Relaxed structures from a DFT study of P on In's site near the interface of Al2O3 on In-terminated InP(001)

They can include metastable forms and reference structures, such as a clean host or a free molecule. Learned potentials proposed many of the starting structures, and made any amorphous part.

A periodic cell (Al58H2In55O98P49, charge -2), relaxed in r2SCAN:
262
Lattice="11.8136 0 0 0 11.8136 0 0.3338 0.4991 31.6408" pbc="T T T"
In 6.437 5.716 -0.001
In 0.5 0.143 0.071
In 8.972 3.053 0.128
O 7.856 10.846 0.106
In 2.753 3.3 0.219
In 11.513 6.278 0.156
In 6.043 0.053 0.426
In 8.903 9.223 0.873
In 2.921 9.091 0.989
P 4.512 4.747 1.537
P 7.409 1.779 1.691
P 10.281 4.635 1.682
P 1.541 1.71 1.817
P 1.357 7.4 1.83
P 7.305 7.48 1.751
P 10.632 10.768 1.833
P 4.541 10.633 2.033
In 5.892 3.273 3.14
In 8.962 0.295 3.19
In 11.811 3.187 3.185
In 3.062 6.062 3.214
In 8.841 6.084 3.24
In 0.035 9.102 3.298
In 2.966 0.32 3.39
In 5.969 8.978 3.363
P 4.545 1.765 4.729
P 10.368 1.753 4.738
P 1.551 4.598 4.67
P 7.384 4.628 4.727
P 10.361 7.565 4.693
P 7.508 10.551 4.664
P 4.426 7.56 4.774
P 1.547 10.538 4.779
In 6.004 0.203 6.164
In 11.842 0.225 6.202
In 3.009 3.166 6.221
In 8.884 3.184 6.228
In 0.077 6.103 6.151
In 5.95 6.103 6.241
In 8.927 9.066 6.199
In 3 9.071 6.269
P 10.411 4.65 7.649
P 1.539 1.673 7.671
P 7.445 1.666 7.679
P 4.48 4.624 7.7
P 1.511 7.568 7.674
P 7.445 7.598 7.672
P 4.527 10.55 7.658
P 10.393 10.535 7.673
In 3.021 0.181 9.155
In 8.922 0.192 9.175
In 5.967 3.137 9.178
In 11.874 3.162 9.154
In 3.003 6.108 9.168
In 8.952 6.128 9.154
In 11.845 9.037 9.172
In 5.973 9.067 9.179
P 4.5 1.639 10.623
P 10.417 1.668 10.615
P 7.481 4.632 10.59
P 1.518 4.65 10.627
P 4.497 7.563 10.616
P 1.529 10.509 10.602
P 7.465 10.52 10.643
P 10.402 7.568 10.677
In 3.004 3.142 12.065
In 8.96 3.174 12.099
In 6.022 6.107 12.107
In 2.966 8.997 12.096
In 5.998 11.999 12.14
In 11.869 11.973 12.118
In 11.898 6.104 12.2
In 8.908 9.036 12.18
P 1.518 1.694 13.525
P 4.56 4.553 13.48
P 4.483 10.456 13.491
P 7.503 1.699 13.551
P 10.413 4.6 13.637
P 7.429 7.567 13.643
P 10.407 10.51 13.615
P 1.57 7.561 13.673
In 3.076 12.025 14.895
In 3.2 6.035 15.037
In 11.831 3.057 15.143
In 6.014 3.156 15.06
In 8.982 6.125 15.149
In 5.812 8.98 15.132
In 8.923 12.02 15.081
In 11.838 9.013 15.194
P 4.753 1.383 16.395
P 1.755 4.415 16.398
P 7.261 10.666 16.441
P 1.45 10.82 16.416
P 7.489 4.556 16.611
P 4.36 7.56 16.643
P 10.392 1.574 16.684
P 10.52 7.446 16.704
In 8.81 9.036 17.531
In 3.112 2.713 17.652
In 6.238 6.422 17.832
P 2.715 9.753 17.956
In 8.849 2.981 18.141
In 0.325 0.369 18.249
O 1.526 8.762 18.255
In 1.113 5.896 18.354
In 6.129 12.075 18.404
O 7.273 8.039 18.597
O 1.528 1.957 18.852
O 4.434 3.289 19.149
O 7.784 1.389 19.153
O 2.656 10.725 19.217
H 9.617 3.963 19.337
O 8.514 10.2 19.377
O 3.336 5.922 19.638
Al 0.725 8.138 19.71
O 4.49 0.731 19.761
O 5.586 10.195 19.846
O 6.055 5.813 19.922
Al 7.062 9.232 19.89
Al 4.607 4.797 19.956
O 11.042 9.08 19.975
O 0.723 4.504 20.058
O 11.504 11.585 20.143
Al 1.138 2.84 20.312
Al 9.981 10.578 20.31
Al 4.024 10.945 20.335
Al 4.414 2.234 20.747
O 2.209 8.323 20.882
Al 7.944 1.407 20.954
O 11.396 2.364 21.026
O 11.797 7.054 21.05
Al 3.068 6.818 21.081
O 6.253 2.184 21.163
O 9.498 0.455 21.326
O 2.627 2.86 21.277
O 7.115 8.222 21.402
Al 0.452 5.469 21.463
Al 6.173 6.688 21.483
O 4.751 4.025 21.569
O 8.514 3.056 21.717
Al 10.812 8.41 21.677
Al 11.342 0.69 21.751
O 9.453 9.698 21.783
O 3.158 10.626 21.943
Al 10.246 3.219 22.119
Al 6.699 3.674 22.132
O 4.514 6.925 22.087
O 7.272 11.939 22.145
O 2.157 5.658 22.159
O 4.257 1.096 22.347
O 10.856 4.878 22.389
Al 2.097 9.237 22.428
O 6.895 5.45 22.55
O 1.195 0.862 22.556
Al 3.066 4.056 22.575
O 9.71 7.437 22.718
O 0.297 9.192 22.667
Al 5.93 1.065 22.809
Al 8.316 8.623 22.754
Al 8.917 11.472 22.99
Al 2.811 12.076 23.024
O 10.798 11.524 23.273
O 10.941 2.374 23.505
O 6.455 2.689 23.589
Al 10.179 6.01 23.618
O 1.559 3.733 23.732
O 2.791 8.111 23.675
Al 0.973 2.043 23.931
O 4.114 4.737 23.856
Al 3.73 6.552 23.887
O 8.423 10.017 23.957
Al 11.793 10.321 24.013
O 8.77 1.112 24.149
O 7.486 7.732 24.099
Al 7.175 6.021 24.244
O 1.803 10.417 24.233
O 2.75 1.263 24.531
O 8.873 5.215 24.466
O 6.095 0.446 24.596
O 11.65 6.367 24.568
Al 7.281 1.743 24.796
Al 1.116 5.1 24.838
O 5.199 6.822 24.849
Al 10.238 1.641 25.076
Al 2.366 8.986 25.159
O 12.028 1.418 25.41
Al 4.976 4.616 25.38
O 6.721 4.792 25.438
O 2.55 5.955 25.351
Al 8.098 8.973 25.353
O 10.965 9.601 25.402
O 6.293 9.587 25.637
O 9.395 7.632 25.778
Al 11.315 7.789 25.843
Al 8.45 4.141 25.905
Al 3.649 1.43 26.043
O 10.139 3.322 25.999
Al 5.357 8.155 26.021
O 4.551 3.009 26.129
Al 6.03 11.27 26.062
O 7.75 2.512 26.255
O 1.211 8.334 26.315
O 3.681 8.758 26.298
O 0.988 4.291 26.435
O 9.686 0.483 26.499
O 4.524 11.853 26.753
O 8.551 9.748 26.941
Al 10.23 10.539 26.876
Al 0.724 0.986 26.991
O 4.446 5.358 27.015
Al 2.572 5.104 27.113
Al 11.369 3.595 27.234
O 11.066 6.556 27.181
Al 9.3 6.66 27.238
O 6.528 7.467 27.232
O 12.028 11.188 27.241
O 2.358 1.462 27.306
O 8.614 5.066 27.445
O 6.894 12.1 27.421
Al 8.383 1.306 27.59
Al 2.564 8.114 27.685
Al 4.769 3.671 27.879
O 11.516 2.005 28.05
O 1.898 6.453 28.074
Al 5.515 6.346 28.25
Al 7.648 8.868 28.283
O 3.026 3.819 28.365
O 10.797 9.426 28.417
Al 12.065 6.149 28.534
O 4.126 7.591 28.501
Al 5.352 12.205 28.529
O 4.852 2.106 28.625
O 6.123 4.645 28.63
O 8.822 7.478 28.675
O 6.103 9.697 28.682
O 8.53 2.693 28.767
O 11.649 4.447 28.81
O 1.984 9.543 28.823
Al 0.388 10.374 28.765
Al 3.035 1.945 28.933
Al 7.849 4.273 28.902
O 9.183 12.14 29.046
O 3.661 11.967 29.34
Al 10.64 1.226 29.412
Al 5.142 8.564 29.566
Al 10.012 8.401 29.681
O 11.468 7.116 29.799
O 8.486 9.552 29.792
O 6.066 7.088 29.926
O 11.776 11.718 29.894
Al 2.999 10.514 29.955
Al 8.005 11.217 29.987
O 6.416 12.061 30.015
O 1.721 2.169 30.145
Al 0.549 3.507 30.162
O 8.099 4.849 30.607
O 10.896 2.493 30.716
O 4.139 9.38 30.706
H 4.275 2.986 30.869
O 1.27 4.748 31.188
O 10.376 8.429 31.436
O 2.087 10.835 31.417

A periodic cell (Al58H2In55O98P49, charge -2), relaxed in r2SCAN:
262
Lattice="11.8136 0 0 0 11.8136 0 0.3338 0.4991 31.6408" pbc="T T T"
In 0.453 0.149 0.012
O 7.912 10.841 0.074
In 9.02 3.1 0.193
In 11.46 6.31 0.184
In 2.745 3.398 0.324
In 6.092 0.037 0.413
In 2.917 9.095 0.992
In 8.899 9.222 0.974
P 4.446 4.893 1.591
P 7.39 1.811 1.698
P 1.482 1.72 1.806
P 10.269 4.689 1.76
P 7.215 7.565 1.81
P 1.309 7.447 1.859
P 10.619 10.812 1.869
P 4.527 10.67 2.023
In 5.824 3.349 3.089
In 8.922 0.328 3.216
In 11.808 3.219 3.219
In 8.761 6.161 3.247
In 2.965 6.066 3.273
In 11.824 9.143 3.33
In 2.942 0.359 3.368
In 5.972 9.071 3.423
P 4.509 1.816 4.737
P 7.337 4.655 4.74
P 10.319 7.61 4.739
P 10.335 1.79 4.768
P 1.467 4.643 4.779
P 4.371 7.623 4.793
P 1.537 10.579 4.81
P 7.467 10.651 4.768
In 5.956 0.297 6.214
In 11.816 0.261 6.202
In 2.98 3.203 6.234
In 8.84 3.225 6.236
In 5.895 6.152 6.216
In 11.814 6.154 6.22
In 8.891 9.117 6.223
In 2.974 9.107 6.307
P 1.507 1.705 7.701
P 4.453 4.667 7.728
P 10.345 4.678 7.721
P 1.477 7.609 7.748
P 7.397 7.631 7.689
P 4.492 10.604 7.717
P 10.372 10.578 7.711
P 7.416 1.731 7.756
In 2.981 0.232 9.181
In 8.911 0.234 9.197
In 5.935 3.213 9.211
In 11.834 3.174 9.167
In 2.974 6.123 9.197
In 8.87 6.163 9.174
In 5.95 9.106 9.189
In 11.81 9.089 9.208
P 4.467 1.7 10.662
P 10.399 1.694 10.693
P 1.496 4.634 10.668
P 7.434 4.683 10.683
P 4.49 7.583 10.658
P 10.338 7.6 10.696
P 7.46 10.544 10.678
P 1.485 10.577 10.661
In 6.01 0.261 12.108
In 2.965 3.14 12.134
In 8.933 3.211 12.138
In 11.81 6.082 12.142
In 2.951 9.042 12.059
In 11.85 0.205 12.206
In 5.99 6.155 12.182
In 8.883 9.06 12.215
P 4.491 10.512 13.435
P 7.487 1.733 13.603
P 4.5 4.6 13.568
P 1.47 7.594 13.563
P 1.507 1.709 13.688
P 10.399 4.61 13.708
P 10.376 10.52 13.692
P 7.461 7.564 13.761
In 2.948 6.053 14.928
In 3.09 11.961 14.937
In 5.904 9.161 15.039
In 8.953 0.289 15.14
In 5.99 3.179 15.09
In 11.801 8.95 15.162
In 11.773 3.081 15.268
In 9.006 6.079 15.279
P 4.677 1.44 16.437
P 4.291 7.624 16.413
P 1.697 10.412 16.432
P 7.274 10.734 16.487
P 1.59 4.661 16.56
P 7.437 4.567 16.69
P 10.54 1.436 16.791
P 10.59 7.435 16.863
In 3.048 2.873 17.603
P 3.114 9.093 17.587
In 8.828 9.086 17.563
In 6.193 6.496 17.86
In 8.911 2.886 18.142
O 1.891 8.232 18.344
In 6.029 0.31 18.447
In 0.747 11.935 18.415
O 7.19 8.149 18.55
In 1.005 6.157 18.556
O 1.532 2.003 18.791
O 7.753 1.365 19.148
O 4.356 3.398 19.123
H 9.584 3.977 19.307
O 8.539 10.236 19.379
O 2.233 10.683 19.59
O 4.303 0.755 19.739
O 3.122 6.027 19.678
Al 1.313 9.19 19.781
O 5.517 10.278 19.842
O 0.671 4.563 19.93
O 5.87 5.948 19.9
Al 7.024 9.319 19.884
O 11.368 9.297 19.851
Al 4.446 4.898 19.968
Al 1.078 2.884 20.233
O 11.485 11.748 20.198
Al 10.032 10.675 20.303
Al 3.86 10.951 20.328
O 11.947 6.999 20.628
Al 4.342 2.303 20.709
Al 7.907 1.429 20.943
O 11.363 2.446 20.989
O 2.362 8.483 21.046
O 6.209 2.239 21.094
O 2.541 2.944 21.228
Al 2.985 6.879 21.198
O 7.118 8.249 21.347
O 9.456 0.456 21.356
Al 0.431 5.479 21.402
Al 10.99 8.349 21.429
O 4.668 4.077 21.542
Al 6.126 6.747 21.491
O 9.595 9.542 21.586
O 8.489 3.072 21.694
Al 11.316 0.794 21.832
Al 10.22 3.256 22.105
Al 6.675 3.695 22.099
O 4.474 6.906 22.123
O 3.258 10.697 22.085
O 7.219 11.975 22.118
O 2.074 5.667 22.18
O 4.221 1.277 22.324
O 10.884 4.89 22.363
O 6.863 5.463 22.486
O 9.876 7.377 22.55
O 1.206 0.895 22.555
Al 3.028 4.071 22.588
Al 8.464 8.567 22.62
O 0.349 9.133 22.584
Al 2.177 9.328 22.636
Al 5.886 1.103 22.787
Al 2.846 0.383 22.989
Al 8.874 11.539 23.008
O 10.774 11.485 23.265
O 10.932 2.279 23.413
O 6.433 2.701 23.554
Al 10.205 6.028 23.615
O 1.565 3.718 23.754
O 2.833 8.09 23.763
O 8.487 9.978 23.814
O 4.116 4.724 23.875
Al 0.994 2.033 23.957
Al 3.776 6.546 23.982
O 7.609 7.691 23.961
Al 11.73 10.22 23.96
O 8.728 1.141 24.134
Al 7.161 6.021 24.201
O 1.732 10.312 24.258
O 8.878 5.171 24.359
O 2.753 1.239 24.545
O 6.053 0.444 24.551
O 11.683 6.345 24.567
Al 7.225 1.751 24.796
O 5.296 6.858 24.819
Al 1.146 5.093 24.869
Al 10.244 1.596 25.049
Al 8.139 8.935 25.25
Al 2.353 8.95 25.248
O 12.028 1.394 25.395
Al 5.015 4.489 25.373
O 6.747 4.748 25.364
O 2.582 5.947 25.385
O 10.957 9.522 25.379
O 6.321 9.547 25.537
O 9.42 7.544 25.708
Al 8.491 4.106 25.814
O 10.178 3.292 25.901
Al 11.336 7.739 25.86
Al 5.373 8.153 26.049
Al 6.015 11.218 26.003
Al 3.652 1.361 26.068
O 4.614 2.903 26.112
O 7.764 2.495 26.241
O 3.693 8.733 26.345
O 1.015 4.257 26.438
O 1.209 8.281 26.374
O 9.692 12.22 26.409
O 4.507 11.756 26.715
O 8.555 9.68 26.861
Al 10.235 10.478 26.875
Al 0.713 0.947 26.993
O 4.505 5.277 26.987
Al 11.365 3.571 27.211
Al 2.607 5.061 27.152
O 11.084 6.516 27.185
Al 9.318 6.616 27.206
O 6.565 7.422 27.192
O 12.028 11.139 27.216
O 2.356 1.417 27.304
O 8.684 4.997 27.35
O 6.885 12.057 27.337
Al 8.411 1.188 27.507
Al 2.567 8.059 27.746
Al 4.833 3.589 27.878
O 11.493 1.977 27.998
O 1.899 6.395 28.111
Al 5.596 6.27 28.24
Al 7.618 8.811 28.224
O 3.089 3.762 28.348
O 10.772 9.407 28.414
O 4.145 7.497 28.488
Al 5.354 12.094 28.515
O 4.872 2.014 28.603
O 8.8 2.566 28.647
O 6.248 4.531 28.55
Al 12.055 6.113 28.571
O 8.826 7.442 28.619
O 6.033 9.643 28.575
Al 8.005 4.131 28.796
O 11.656 4.404 28.795
O 1.95 9.504 28.837
Al 0.351 10.38 28.786
Al 3.048 1.898 28.942
O 9.17 12.011 28.946
O 3.662 11.903 29.318
Al 10.497 1.313 29.356
Al 5.149 8.494 29.554
Al 9.965 8.378 29.676
O 8.409 9.481 29.74
O 11.434 7.1 29.81
O 6.126 7.038 29.862
O 11.694 11.755 29.854
Al 2.988 10.465 29.955
Al 8.027 11.154 29.976
O 6.436 11.987 29.986
O 1.711 2.139 30.113
Al 0.549 3.483 30.176
O 8.372 4.732 30.404
O 10.891 2.483 30.726
O 4.131 9.322 30.689
H 4.202 3.064 30.897
O 1.239 4.749 31.188
O 10.324 8.454 31.43
O 2.061 10.825 31.395
In 6.981 6.101 31.556

A periodic cell (Al58H2In55O98P49, charge -1, net moment 1 μB), relaxed in r2SCAN:
262
Lattice="11.8136 0 0 0 11.8136 0 0.3338 0.4991 31.6408" pbc="T T T"
In 0.514 0.137 0.067
In 8.991 3.059 0.139
O 7.895 10.852 0.104
In 2.768 3.313 0.227
In 11.517 6.294 0.161
In 6.073 0.048 0.427
In 8.931 9.231 0.9
In 2.939 9.088 0.99
P 4.527 4.76 1.545
P 7.424 1.785 1.696
P 10.295 4.646 1.688
P 1.553 1.714 1.816
P 1.367 7.407 1.837
P 7.318 7.488 1.754
P 10.655 10.781 1.851
P 4.556 10.638 2.029
In 5.908 3.283 3.145
In 8.979 0.31 3.202
In 11.83 3.197 3.188
In 3.075 6.075 3.224
In 8.854 6.095 3.247
In 0.058 9.112 3.313
In 2.984 0.33 3.389
In 5.985 8.991 3.368
P 4.557 1.778 4.736
P 10.381 1.773 4.75
P 1.56 4.616 4.682
P 7.397 4.642 4.738
P 10.374 7.579 4.704
P 7.517 10.57 4.675
P 4.435 7.583 4.786
P 1.568 10.554 4.793
In 6.018 0.225 6.174
In 11.858 0.245 6.205
In 3.022 3.183 6.221
In 8.898 3.204 6.242
In 0.088 6.12 6.164
In 5.961 6.125 6.242
In 8.942 9.085 6.202
In 3.02 9.097 6.293
P 1.55 1.697 7.68
P 7.454 1.69 7.702
P 4.488 4.646 7.705
P 10.424 4.671 7.675
P 1.519 7.591 7.695
P 7.455 7.624 7.679
P 4.542 10.587 7.691
P 10.403 10.559 7.68
In 3.035 0.232 9.175
In 8.936 0.212 9.184
In 5.972 3.171 9.184
In 11.888 3.175 9.167
In 3.009 6.121 9.172
In 8.959 6.16 9.159
In 5.999 9.099 9.189
In 11.852 9.069 9.18
P 10.433 1.681 10.64
P 7.489 4.663 10.605
P 4.509 7.589 10.611
P 1.536 10.55 10.614
P 4.495 1.71 10.665
P 1.531 4.662 10.652
P 10.399 7.607 10.693
P 7.488 10.547 10.676
In 6.007 0.238 12.129
In 3.015 3.207 12.143
In 8.968 3.195 12.095
In 6.03 6.146 12.095
In 2.985 9.032 12.07
In 11.881 11.992 12.146
In 11.886 6.118 12.18
In 8.935 9.076 12.222
P 4.481 10.504 13.47
P 1.511 1.72 13.588
P 7.502 1.744 13.56
P 10.394 4.643 13.645
P 4.552 4.688 13.558
P 1.551 7.607 13.636
P 7.422 7.592 13.666
P 10.466 10.514 13.689
In 3.024 11.98 14.921
In 8.938 0.241 15.058
In 11.78 3.098 15.146
In 6.004 3.211 15.055
In 3.164 6.224 15.068
In 5.873 9.099 15.088
In 8.947 6.133 15.175
In 11.847 8.922 15.263
P 4.803 1.353 16.323
P 1.876 4.379 16.324
P 7.334 10.683 16.446
P 7.439 4.589 16.642
P 1.615 10.582 16.579
P 10.391 1.594 16.686
P 4.294 7.864 16.725
P 10.52 7.358 16.755
In 8.862 9.026 17.52
In 3.167 2.599 17.625
P 3.503 10.001 17.563
In 6.197 6.506 17.858
In 8.792 2.965 18.146
In 0.303 0.352 18.203
In 1.516 5.692 18.327
O 1.301 7.663 18.299
In 6.08 12.025 18.374
O 7.309 8.068 18.614
O 1.514 1.97 18.79
O 7.739 1.354 19.139
O 3.091 9.918 19.096
O 4.416 3.243 19.152
O 8.621 10.205 19.345
H 9.565 3.931 19.355
O 3.297 5.877 19.647
O 4.29 0.636 19.713
Al 0.796 8.252 19.797
O 0.729 4.56 19.942
O 6.005 5.827 19.924
Al 7.182 9.256 19.918
O 5.751 10.283 19.911
Al 4.609 4.75 19.959
O 11.171 9.212 20.003
Al 1.12 2.857 20.249
O 11.555 11.675 20.161
Al 10.038 10.643 20.328
Al 4.079 10.799 20.322
Al 4.357 2.155 20.731
Al 7.916 1.38 20.937
O 11.761 7.033 20.875
O 11.393 2.431 20.996
O 2.197 8.287 20.964
O 6.205 2.134 21.139
Al 3.062 6.792 21.121
O 2.589 2.867 21.241
O 9.502 0.459 21.318
Al 0.411 5.472 21.404
O 7.133 8.202 21.401
Al 6.174 6.681 21.491
O 4.728 3.996 21.569
Al 10.81 8.395 21.637
O 8.477 3.035 21.701
O 9.452 9.658 21.729
Al 11.344 0.756 21.781
O 3.132 10.594 21.892
Al 10.212 3.224 22.103
Al 6.66 3.642 22.12
O 2.103 5.622 22.116
O 4.509 6.896 22.09
O 7.276 11.925 22.147
O 4.242 1.068 22.331
O 10.846 4.879 22.357
O 1.203 0.868 22.547
O 6.876 5.422 22.541
Al 2.092 9.223 22.493
Al 3.044 4.039 22.571
O 9.736 7.409 22.683
Al 8.34 8.598 22.744
O 0.283 9.109 22.683
Al 5.916 1.033 22.807
Al 8.914 11.473 22.994
Al 2.802 12.048 23.001
O 10.801 11.49 23.244
O 10.936 2.318 23.447
O 6.431 2.658 23.576
Al 10.176 5.999 23.622
O 1.563 3.712 23.738
O 2.81 8.083 23.697
Al 0.994 2.022 23.936
O 4.104 4.722 23.856
Al 3.746 6.536 23.941
O 8.452 9.994 23.936
Al 11.768 10.276 23.998
O 8.768 1.104 24.139
O 7.515 7.706 24.079
Al 7.158 6.004 24.239
O 1.803 10.37 24.181
O 8.867 5.19 24.443
O 2.752 1.218 24.524
O 6.093 0.417 24.587
O 11.655 6.343 24.561
Al 7.272 1.723 24.79
Al 1.12 5.084 24.845
O 5.234 6.824 24.841
Al 10.236 1.627 25.071
Al 2.373 8.966 25.174
Al 8.111 8.952 25.34
O 12.025 1.407 25.397
Al 4.983 4.537 25.372
O 6.72 4.756 25.419
O 2.552 5.946 25.353
O 10.967 9.579 25.402
O 6.308 9.565 25.615
O 9.407 7.604 25.764
Al 11.32 7.768 25.847
Al 8.455 4.123 25.893
Al 3.65 1.381 26.045
O 10.153 3.313 25.97
Al 5.369 8.145 26.032
O 4.562 2.952 26.122
Al 6.037 11.242 26.06
O 7.761 2.493 26.241
O 1.213 8.317 26.318
O 3.689 8.742 26.304
O 0.997 4.27 26.433
O 9.69 0.465 26.481
O 4.525 11.808 26.747
O 8.556 9.727 26.926
Al 10.232 10.523 26.879
Al 0.719 0.972 26.986
O 4.456 5.315 26.992
Al 2.58 5.079 27.121
Al 11.368 3.585 27.231
O 11.072 6.536 27.18
Al 9.305 6.643 27.236
O 6.541 7.441 27.224
O 12.034 11.17 27.23
O 2.358 1.434 27.299
O 8.62 5.047 27.431
O 6.899 12.083 27.409
Al 8.39 1.285 27.582
Al 2.568 8.091 27.696
Al 4.779 3.635 27.878
O 11.509 1.991 28.035
O 1.9 6.431 28.074
Al 5.529 6.317 28.24
Al 7.644 8.854 28.274
O 3.036 3.79 28.356
O 10.796 9.419 28.413
Al 12.066 6.134 28.543
O 4.134 7.554 28.489
Al 5.36 12.165 28.533
O 4.858 2.071 28.621
O 6.133 4.617 28.617
O 6.081 9.675 28.642
O 8.546 2.675 28.749
O 8.827 7.467 28.666
O 11.655 4.43 28.807
O 1.984 9.521 28.821
Al 0.391 10.364 28.763
Al 3.04 1.915 28.931
Al 7.862 4.253 28.897
O 9.197 12.122 29.029
O 3.665 11.94 29.335
Al 10.645 1.222 29.412
Al 5.144 8.54 29.554
Al 10.007 8.396 29.679
O 11.463 7.106 29.799
O 8.471 9.539 29.778
O 6.081 7.072 29.911
O 11.782 11.71 29.888
Al 3.001 10.49 29.955
Al 8.03 11.209 29.992
O 6.43 12.029 30.015
O 1.724 2.151 30.137
Al 0.56 3.497 30.166
O 8.113 4.836 30.598
O 10.903 2.487 30.715
O 4.141 9.352 30.698
H 4.276 3.009 30.854
O 1.282 4.745 31.182
O 10.385 8.447 31.429
O 2.094 10.822 31.415
In 6.789 6.213 31.635
